Computed values

Formula	Space group	Functional	Remark	Highest phonon wavenumber at q = 0 (without LO–TO splitting) [cm-1]
orthorhombic K$_3$MoOS$_4$H	Pmn2$_1$, no. 31	r2SCAN+rVV10	without LO-TO splitting	2630
triclinic MnMoF$_6$ (manganese molybdenum fluoride)	P$\bar{1}$, no. 2	r2SCAN+U	without LO-TO splitting	621
tetragonal BaCa$_4$Cu$_2$N$_4$ (barium calcium copper nitride)	P4/ncc, no. 130	DFT-r2SCAN	without LO-TO splitting	660
triclinic C$_{12}$H$_{16}$F$_6$N$_2$O$_4$V$_2$	P$\bar{1}$, no. 2	r2SCAN+rVV10	without LO-TO splitting	3492
hexagonal GaTi$_4$N$_3$ (gallium titanium nitride)	P6$_3$/mmc, no. 194	DFT-r2SCAN	without LO-TO splitting	605
rhombohedral Be$_2$BO$_3$F	R$\bar{3}$c, no. 167	DFT-r2SCAN	without LO-TO splitting	1314
tetragonal Ba$_3$Ti$_2$O$_7$ (barium titanium oxide)	I4/mmm, no. 139	DFT-r2SCAN	has imaginary modes; without LO-TO splitting	608
hexagonal Dy$_3$NiGaS$_7$ (dysprosium nickel gallium sulfide)	P6$_3$, no. 173	DFT-r2SCAN	without LO-TO splitting	392
monoclinic TaCl$_4$ (tantalum chloride)	C2/m, no. 12	r2SCAN+rVV10	without LO-TO splitting	378
tetragonal K$_2$SeBr$_6$	P4/mnc, no. 128	r2SCAN+rVV10	has imaginary modes; without LO-TO splitting	219
Ca3B2S6	C2/c	DFT-r2SCAN	without LO-TO splitting	893
monoclinic MnRbHP$_3$O$_{10}$	C2/c, no. 15	r2SCAN+U	has imaginary modes; without LO-TO splitting	1420
orthorhombic BaCu$_3$O$_4$ (barium copper oxide)	Cmmm, no. 65	PBEsol+U	without LO-TO splitting	581
rhombohedral MgNiCo$_3$O$_8$ (magnesium nickel cobalt oxide)	R$\bar{3}$m, no. 166	r2SCAN+U	without LO-TO splitting	639
orthorhombic Na$_2$(NH$_3$)$_3$BC$_3$N$_3$	Cmc2$_1$, no. 36	r2SCAN+rVV10	has imaginary modes; without LO-TO splitting	3554
orthorhombic Ca$_2$SnSe$_3$ (calcium tin selenide)	Immm, no. 71	r2SCAN+rVV10	has imaginary modes; without LO-TO splitting	206
cubic NiAlCr$_4$S$_8$ (nickel aluminum chromium sulfide)	F$\bar{4}$3m, no. 216	DFT-r2SCAN	without LO-TO splitting	425
AgCrO3F	C2/m	r2SCAN+rVV10	has imaginary modes; without LO-TO splitting	983
monoclinic CaBi$_2$RuO$_6$ (calcium bismuth ruthenium oxide)	C2, no. 5	DFT-r2SCAN	without LO-TO splitting	641
tetragonal Ga$_2$Se$_3$ (gallium selenide)	I4$_1$md, no. 109	r2SCAN+rVV10	without LO-TO splitting	307
spinel Rh$_2$MgO$_4$	-	DFT-r2SCAN	without LO-TO splitting	622
orthorhombic Ce$_2$SiO$_4$Te	Pbcm, no. 57	r2SCAN+U	without LO-TO splitting	932
orthorhombic Co-Ru compound CoRu	Pmma, no. 51	DFT-r2SCAN	without LO-TO splitting	261
Ba2Ru3O9	I23	DFT-r2SCAN	has imaginary modes; without LO-TO splitting	668
La2Bi4O9	P-3c1	DFT-r2SCAN	has imaginary modes; without LO-TO splitting	587
tetragonal MoCrO$_4$F	P4/nmm, no. 129	r2SCAN+U	has imaginary modes; without LO-TO splitting	974
KEr(SO4)2	P21/c	DFT-r2SCAN	without LO-TO splitting	1261
SrPdS2	Cmcm	DFT-r2SCAN	has imaginary modes; without LO-TO splitting	337
A15 Mo3Pt	Pm-3n	DFT-r2SCAN	without LO-TO splitting	232
triclinic Cu$_2$BaGeSeS$_3$	P1, no. 1	DFT-r2SCAN	without LO-TO splitting	378
tetragonal AgZn$_2$AlS$_4$ (silver zinc aluminum sulfide)	I$\bar{4}$2m, no. 121	DFT-r2SCAN	without LO-TO splitting	447
KNaZnO2	C2/c	DFT-r2SCAN	without LO-TO splitting	540